Relaxed structures from a DFT study of In on Si's site at the C core of the 90° Shockley partial in SiC (F-43m)

They can include metastable forms and reference structures, such as a clean host or a free molecule. Learned potentials proposed many of the starting structures, and made any amorphous part.

The defect in the dipole's cell (C288InSi287, charge -1), relaxed in r2SCAN:
576
Lattice="15.0888 -15.1411 0.0158 16.9147 15.1411 -0.0209 0 0 12.3218" pbc="T T T"
C 8.446 -7.863 0.01
Si 15.609 -7.254 0.006
C 15.642 -5.364 0.007
C 20.927 -5.387 0.011
Si 22.703 -4.784 0.028
Si 6.599 -4.69 0.008
Si 17.429 -4.737 0.007
C 22.756 -2.906 0.034
C 27.844 -2.92 0
C 6.523 -2.799 0.003
C 12.191 -2.82 0.001
C 17.526 -2.849 0.004
Si 2.874 -2.194 0.007
Si 14.029 -2.197 0.005
Si 19.327 -2.227 0
C 2.618 -0.307 0.029
C 14.287 -0.314 0.007
Si 0.813 0.322 -0.002
Si 16.088 0.321 -0.004
Si 6.05 0.362 0.015
C 16.279 2.209 0.003
C 27.284 2.172 -0.007
C 11.071 2.346 -0.005
Si 18.086 2.837 0.002
Si 12.825 2.898 0.003
C 18.156 4.731 0.004
C 23.552 4.718 0.01
C 12.869 4.762 0.008
Si 14.632 5.376 0.006
Si 19.956 5.352 0.007
Si 25.361 5.352 -0.003
C 9.341 7.239 0.001
C 14.638 7.253 0.007
C 19.968 7.254 0.001
Si 11.104 7.854 0.024
Si 16.402 7.887 0
Si 21.756 7.894 0.003
C 16.364 9.774 -0.006
C 21.73 9.796 -0.007
Si 12.825 10.355 0.003
Si 18.127 10.409 -0.01
Si 10.911 0.501 0.14
Si 23.577 2.792 0.06
C 11.079 9.716 0.052
Si 24.541 -2.321 0.162
C 25.171 -0.568 0.451
Si 8.812 0.506 1.166
C 26.64 -0.508 1.275
C 9.408 -2.727 1.448
C 13.057 -12.932 1.539
Si 14.815 -12.295 1.544
C 14.741 -10.405 1.545
C 20.032 -10.369 1.53
Si 11.147 -9.776 1.545
Si 16.507 -9.773 1.546
C 11.141 -7.864 1.543
C 16.489 -7.889 1.545
C 21.777 -7.886 1.541
Si 18.258 -7.257 1.546
Si 12.936 -7.244 1.546
C 18.281 -5.382 1.547
C 7.549 -5.288 1.544
C 12.967 -5.345 1.547
Si 9.367 -4.655 1.506
Si 14.771 -4.727 1.548
C 20.116 -2.904 1.547
Si 26.962 -2.332 1.55
Si 16.689 -2.207 1.544
Si 11.336 -2.149 1.527
C 21.989 -0.467 1.513
C 16.923 -0.321 1.532
Si 18.754 0.301 1.508
Si 30.174 0.313 1.502
C 3.262 2.228 1.53
C 13.647 2.218 1.544
C 18.965 2.193 1.535
C 8.449 2.319 1.466
Si 15.428 2.847 1.545
Si 20.811 2.795 1.54
Si 26.296 2.795 1.54
Si 4.984 2.903 1.515
Si 10.201 2.946 1.526
C 15.497 4.735 1.545
C 20.853 4.709 1.544
C 26.279 4.723 1.53
C 10.221 4.793 1.541
Si 6.699 5.401 1.509
Si 11.991 5.38 1.547
Si 17.279 5.365 1.543
C 17.292 7.258 1.541
C 22.668 7.265 1.546
Si 13.748 7.873 1.548
Si 19.073 7.89 1.539
C 13.714 9.748 1.547
C 19.041 9.787 1.533
Si 15.461 10.396 1.533
Si 20.82 10.433 1.532
C 15.371 12.281 1.518
Si 17.108 12.931 1.518
C 16.89 14.822 1.513
Si 23.547 -7.292 1.555
Si 7.546 -7.221 1.555
C 23.54 -5.448 1.567
Si 20.054 -4.769 1.551
Si 25.286 -4.823 1.634
C 3.824 -2.811 1.552
C 14.872 -2.837 1.551
Si 21.884 -2.297 1.561
Si 5.608 -2.142 1.566
C 5.337 -0.256 1.611
C 11.753 -0.298 1.591
Si 3.481 0.344 1.56
Si 13.497 0.328 1.562
C 24.469 2.338 1.631
Si 22.66 5.34 1.563
C 11.99 7.24 1.558
C 25.249 -2.979 1.74
In 23.993 0.242 1.977
C 9.09 -0.275 2.893
Si 27.389 0.271 2.945
Si 8.599 -2.101 3.021
C 29.275 -0.334 3.002
Si 21.306 0.24 3.039
Si 7.579 2.947 3.015
C 7.581 4.799 3.044
Si 14.462 12.918 3.049
C 15.717 -12.927 3.083
Si 17.465 -12.287 3.089
C 12.057 -10.414 3.083
C 17.396 -10.405 3.085
Si 13.837 -9.781 3.084
Si 19.15 -9.764 3.081
C 8.445 -7.866 3.094
C 13.825 -7.885 3.084
C 19.13 -7.895 3.085
Si 15.607 -7.258 3.086
Si 20.894 -7.28 3.084
Si 10.239 -7.221 3.081
C 15.64 -5.369 3.087
C 20.895 -5.429 3.091
C 10.256 -5.294 3.069
Si 22.661 -4.851 3.1
Si 12.08 -4.7 3.087
Si 17.425 -4.741 3.087
Si 6.651 -4.632 3.091
C 22.643 -3.033 3.106
C 17.518 -2.855 3.087
C 27.851 -2.907 3.098
C 12.16 -2.803 3.098
C 6.645 -2.665 3.089
Si 2.865 -2.197 3.084
Si 14.019 -2.191 3.094
Si 19.308 -2.236 3.086
C 2.625 -0.306 3.083
C 14.288 -0.309 3.116
C 19.503 -0.347 3.083
Si 0.823 0.323 3.064
Si 10.862 0.347 3.093
Si 16.097 0.32 3.092
C 11.015 2.237 3.062
C 16.285 2.209 3.083
C 21.676 2.151 3.097
C 27.25 2.177 3.055
C 5.824 2.351 3.067
Si 18.092 2.835 3.078
Si 29.034 2.823 3.054
Si 12.791 2.853 3.079
C 12.848 4.733 3.086
C 18.162 4.732 3.08
C 23.545 4.723 3.137
Si 25.36 5.348 3.079
Si 9.344 5.398 3.076
Si 14.62 5.361 3.084
Si 19.962 5.355 3.083
C 9.339 7.248 3.086
C 14.63 7.242 3.086
C 19.979 7.265 3.079
Si 11.108 7.845 3.102
Si 16.397 7.881 3.08
Si 21.772 7.91 3.083
C 11.092 9.693 3.129
C 16.36 9.769 3.074
C 21.761 9.835 3.073
Si 12.826 10.357 3.093
Si 18.123 10.406 3.07
C 18.026 12.296 3.059
Si 6.015 0.501 3.213
Si 23.562 2.802 3.169
Si 24.318 -2.358 3.337
C 23.749 -0.652 4.054
Si 8.105 0.511 4.25
C 22.221 -0.525 4.479
C 26.707 -0.387 4.534
C 13.042 -12.937 4.614
Si 14.81 -12.301 4.622
C 14.737 -10.41 4.625
C 20.031 -10.366 4.631
Si 11.15 -9.779 4.623
Si 16.504 -9.776 4.626
C 11.14 -7.869 4.62
C 16.487 -7.891 4.627
C 21.778 -7.886 4.624
Si 18.256 -7.26 4.625
Si 23.547 -7.287 4.642
Si 7.543 -7.224 4.635
Si 12.935 -7.247 4.623
C 12.968 -5.351 4.622
C 18.278 -5.386 4.629
C 7.548 -5.293 4.631
Si 20.051 -4.778 4.629
Si 9.363 -4.659 4.622
Si 14.771 -4.731 4.626
C 20.105 -2.914 4.635
C 3.807 -2.83 4.619
C 14.875 -2.843 4.629
C 9.399 -2.731 4.619
Si 21.87 -2.346 4.635
Si 26.954 -2.282 4.625
Si 16.687 -2.208 4.628
Si 5.574 -2.143 4.625
C 16.917 -0.322 4.633
Si 3.42 0.335 4.641
Si 18.72 0.308 4.62
Si 30.152 0.31 4.558
C 3.256 2.228 4.618
C 13.636 2.22 4.624
C 18.949 2.2 4.623
C 8.439 2.32 4.55
Si 15.425 2.844 4.621
Si 20.786 2.81 4.621
Si 26.339 2.808 4.628
Si 4.98 2.908 4.618
Si 10.195 2.901 4.6
C 15.494 4.732 4.623
C 20.842 4.72 4.629
C 26.281 4.718 4.615
C 10.217 4.765 4.611
Si 6.7 5.398 4.595
Si 11.985 5.368 4.628
Si 17.278 5.362 4.62
C 11.988 7.232 4.64
C 17.29 7.254 4.619
C 22.662 7.273 4.633
Si 13.748 7.866 4.627
Si 19.071 7.885 4.619
C 13.717 9.739 4.627
C 19.037 9.78 4.61
Si 15.461 10.396 4.612
Si 20.814 10.424 4.611
C 15.371 12.285 4.596
Si 17.109 12.931 4.596
C 16.891 14.824 4.576
C 23.545 -5.438 4.65
Si 25.308 -4.845 4.69
Si 11.291 -2.152 4.652
C 5.164 -0.282 4.679
C 11.57 -0.269 4.697
Si 13.432 0.339 4.651
C 24.562 2.148 4.741
Si 22.646 5.356 4.651
C 25.295 -3.012 4.755
Si 24.969 0.25 5.026
C 7.824 -0.283 5.96
C 10.269 -5.325 6.149
Si 8.317 -2.136 6.092
C 19.601 -0.343 6.125
C 29.363 -0.34 6.112
Si 21.471 0.243 6.074
Si 27.564 0.256 6.068
C 21.684 2.15 6.147
C 5.875 2.256 6.143
Si 29.044 2.828 6.146
Si 7.589 2.933 6.102
C 7.58 4.787 6.13
Si 18.127 10.408 6.15
C 18.032 12.298 6.14
Si 14.471 12.906 6.136
C 15.713 -12.926 6.164
Si 17.46 -12.285 6.168
C 12.055 -10.414 6.165
C 17.397 -10.399 6.167
Si 13.837 -9.779 6.166
Si 19.15 -9.744 6.163
C 8.442 -7.877 6.174
C 13.823 -7.883 6.166
C 19.138 -7.872 6.165
Si 15.607 -7.256 6.167
Si 20.908 -7.257 6.165
Si 10.24 -7.239 6.161
C 15.64 -5.366 6.169
C 20.927 -5.387 6.172
Si 22.703 -4.788 6.189
Si 6.598 -4.691 6.17
Si 12.087 -4.714 6.162
Si 17.427 -4.738 6.169
C 22.753 -2.908 6.194
C 27.849 -2.919 6.165
C 6.522 -2.8 6.165
C 12.189 -2.823 6.163
C 17.524 -2.85 6.171
Si 2.874 -2.194 6.167
Si 14.027 -2.198 6.168
Si 19.322 -2.228 6.165
C 2.619 -0.307 6.187
C 14.283 -0.315 6.17
Si 0.814 0.322 6.155
Si 16.082 0.321 6.162
Si 6.05 0.362 6.175
C 16.276 2.21 6.164
C 27.27 2.156 6.156
C 11.071 2.345 6.156
Si 18.083 2.84 6.16
Si 23.541 2.754 6.223
Si 12.825 2.897 6.163
C 18.154 4.732 6.164
C 23.547 4.688 6.188
C 12.869 4.761 6.168
Si 25.35 5.332 6.159
Si 9.346 5.385 6.151
Si 14.631 5.376 6.165
Si 19.953 5.352 6.167
C 9.342 7.236 6.162
C 14.638 7.252 6.167
C 19.967 7.254 6.163
Si 11.107 7.845 6.185
Si 16.402 7.886 6.16
Si 21.754 7.894 6.167
C 11.087 9.701 6.215
C 16.364 9.773 6.153
C 21.729 9.796 6.156
Si 12.828 10.353 6.166
Si 24.526 -2.309 6.319
Si 10.911 0.501 6.3
C 25.1 -0.489 6.82
Si 8.812 0.505 7.327
C 26.619 -0.492 7.487
C 9.406 -2.73 7.609
C 8.449 2.318 7.627
C 13.059 -12.934 7.697
Si 14.817 -12.295 7.704
C 14.741 -10.405 7.705
C 20.033 -10.368 7.691
Si 11.132 -9.803 7.707
Si 16.508 -9.771 7.706
C 11.13 -7.884 7.704
C 16.492 -7.885 7.706
C 21.778 -7.885 7.702
Si 12.929 -7.253 7.707
Si 18.263 -7.252 7.706
Si 23.549 -7.295 7.715
Si 7.543 -7.228 7.716
C 12.963 -5.352 7.709
C 18.291 -5.371 7.708
C 23.544 -5.45 7.725
C 7.548 -5.293 7.705
Si 20.068 -4.755 7.711
Si 9.365 -4.659 7.667
Si 14.769 -4.73 7.71
C 20.146 -2.873 7.708
C 3.824 -2.81 7.712
C 14.871 -2.838 7.714
Si 21.925 -2.277 7.722
Si 26.97 -2.333 7.717
Si 11.333 -2.151 7.689
Si 16.688 -2.206 7.709
Si 5.608 -2.142 7.726
C 22.167 -0.386 7.664
C 16.921 -0.319 7.698
Si 3.482 0.344 7.719
Si 13.493 0.328 7.724
Si 18.747 0.308 7.674
Si 30.183 0.312 7.656
C 3.263 2.229 7.69
C 13.646 2.219 7.706
C 18.957 2.198 7.697
Si 26.27 2.726 7.705
Si 15.426 2.849 7.706
Si 20.797 2.801 7.701
Si 4.984 2.904 7.676
Si 10.201 2.945 7.688
C 15.496 4.736 7.706
C 20.847 4.709 7.707
C 26.245 4.67 7.693
C 10.221 4.792 7.702
Si 22.655 5.33 7.727
Si 6.699 5.401 7.67
Si 11.992 5.377 7.709
Si 17.277 5.366 7.704
C 11.993 7.235 7.72
C 17.291 7.258 7.702
C 22.666 7.258 7.708
Si 13.75 7.87 7.709
Si 19.071 7.89 7.7
C 13.717 9.745 7.708
C 19.041 9.787 7.694
Si 15.464 10.394 7.694
Si 20.819 10.435 7.693
C 15.375 12.279 7.678
Si 17.111 12.93 7.678
C 16.896 14.821 7.668
Si 25.294 -4.837 7.787
C 5.337 -0.255 7.771
C 11.75 -0.3 7.752
C 24.382 2.112 7.816
C 25.264 -2.994 7.871
Si 23.919 0.23 8.048
C 9.089 -0.276 9.054
Si 27.439 0.268 9.1
C 15.72 -12.926 9.242
Si 17.467 -12.286 9.249
C 12.056 -10.417 9.243
C 17.398 -10.402 9.246
Si 13.837 -9.78 9.244
Si 19.152 -9.761 9.242
C 13.825 -7.885 9.245
C 19.133 -7.89 9.245
Si 15.609 -7.255 9.246
Si 20.898 -7.275 9.244
Si 10.236 -7.228 9.242
C 15.645 -5.366 9.247
C 10.255 -5.299 9.23
Si 12.078 -4.703 9.248
Si 17.432 -4.735 9.248
C 17.531 -2.849 9.247
C 6.644 -2.665 9.25
Si 2.866 -2.196 9.245
Si 19.326 -2.225 9.247
Si 8.598 -2.102 9.181
C 2.628 -0.306 9.242
C 19.541 -0.337 9.226
C 29.307 -0.335 9.157
Si 0.828 0.323 9.222
Si 21.344 0.263 9.198
C 11.014 2.236 9.223
C 16.283 2.211 9.245
C 27.257 2.17 9.212
C 5.823 2.351 9.228
Si 18.089 2.839 9.242
Si 29.039 2.823 9.211
Si 7.579 2.947 9.176
Si 12.79 2.853 9.241
C 12.848 4.732 9.249
C 18.16 4.735 9.243
C 7.582 4.8 9.205
Si 25.354 5.331 9.242
Si 9.345 5.398 9.237
Si 14.62 5.361 9.246
Si 19.959 5.355 9.246
C 9.34 7.248 9.247
C 14.63 7.242 9.248
C 19.977 7.265 9.24
Si 16.397 7.881 9.242
Si 21.77 7.911 9.242
C 16.361 9.769 9.235
C 21.76 9.835 9.232
Si 18.124 10.406 9.232
C 18.027 12.296 9.22
Si 14.47 12.916 9.21
C 8.442 -7.878 9.253
C 20.904 -5.42 9.25
Si 22.671 -4.847 9.259
Si 6.65 -4.633 9.251
C 22.675 -3.024 9.258
C 27.857 -2.91 9.259
C 12.159 -2.804 9.258
Si 14.017 -2.191 9.255
C 14.285 -0.308 9.276
Si 10.861 0.347 9.254
Si 16.092 0.323 9.253
C 21.661 2.155 9.264
Si 23.54 2.759 9.348
C 23.547 4.689 9.286
Si 11.11 7.844 9.264
C 11.095 9.691 9.288
Si 12.829 10.355 9.254
Si 24.36 -2.355 9.427
Si 6.014 0.502 9.374
C 23.851 -0.517 9.891
Si 8.105 0.512 10.411
C 22.306 -0.506 10.585
C 26.78 -0.375 10.664
Si 30.169 0.311 10.718
C 8.439 2.32 10.711
C 16.902 14.825 10.736
C 13.048 -12.934 10.772
Si 14.813 -12.299 10.781
C 14.74 -10.407 10.785
C 20.031 -10.365 10.791
Si 11.154 -9.776 10.785
Si 16.507 -9.773 10.786
C 11.142 -7.866 10.78
C 16.491 -7.887 10.787
C 21.779 -7.884 10.784
Si 18.261 -7.255 10.785
Si 23.548 -7.285 10.802
Si 7.543 -7.223 10.793
Si 12.937 -7.245 10.784
C 18.287 -5.378 10.789
C 23.545 -5.435 10.81
C 7.548 -5.293 10.79
C 12.97 -5.349 10.782
Si 20.062 -4.768 10.79
Si 25.303 -4.832 10.841
Si 9.363 -4.658 10.781
Si 14.773 -4.729 10.786
C 20.134 -2.896 10.79
C 3.806 -2.829 10.78
C 14.879 -2.841 10.787
C 9.399 -2.731 10.779
Si 21.912 -2.332 10.786
Si 26.958 -2.271 10.784
Si 11.291 -2.152 10.813
Si 16.692 -2.205 10.786
Si 5.573 -2.143 10.786
C 5.163 -0.281 10.84
C 16.923 -0.32 10.783
Si 3.419 0.335 10.803
Si 13.431 0.34 10.812
Si 18.729 0.311 10.768
C 3.256 2.229 10.779
C 13.635 2.22 10.786
C 18.951 2.203 10.784
Si 15.424 2.845 10.784
Si 20.788 2.811 10.795
Si 26.349 2.811 10.788
Si 4.979 2.909 10.779
Si 10.195 2.901 10.761
C 15.494 4.733 10.786
C 20.844 4.72 10.79
C 26.286 4.721 10.775
C 10.217 4.766 10.773
Si 6.7 5.399 10.756
Si 11.985 5.37 10.791
Si 17.277 5.363 10.784
Si 22.649 5.355 10.803
C 11.988 7.234 10.803
C 17.29 7.254 10.782
C 22.662 7.273 10.784
Si 13.748 7.866 10.789
Si 19.071 7.885 10.78
C 13.718 9.738 10.788
C 19.037 9.781 10.772
Si 15.462 10.396 10.774
Si 20.814 10.424 10.771
C 15.373 12.285 10.758
Si 17.111 12.932 10.758
C 25.281 -2.995 10.888
C 11.569 -0.268 10.858
C 24.572 2.148 10.888
Si 25.031 0.251 11.081
C 7.824 -0.282 12.121
Si 21.496 0.241 12.243
Si 27.591 0.269 12.214
C 15.712 -12.926 12.326
Si 17.46 -12.285 12.33
C 12.064 -10.404 12.326
C 17.397 -10.398 12.327
Si 13.842 -9.775 12.327
Si 19.15 -9.744 12.324
C 13.827 -7.879 12.326
C 19.138 -7.873 12.326
Si 20.908 -7.256 12.325
Si 10.245 -7.229 12.322
C 10.272 -5.319 12.309
Si 12.09 -4.711 12.323
Si 8.317 -2.135 12.253
C 19.6 -0.343 12.26
C 29.383 -0.335 12.269
C 21.71 2.152 12.313
C 5.875 2.256 12.304
Si 29.051 2.836 12.304
Si 7.589 2.934 12.263
C 7.58 4.788 12.29
Si 9.346 5.387 12.312
C 18.032 12.299 12.303
Si 14.468 12.91 12.297
